Computed values

BLYP predicts that the Bi3SbS2Te4 (0 1 0) surface in Cm (6.3 Å film) has an electron affinity χ of 3.9 eV.